Calculated properties

ordered GaAs0.5Sb0.5 (space group Pmm2) was studied in r2SCAN, where its E_form equals -0.31 eV/atom.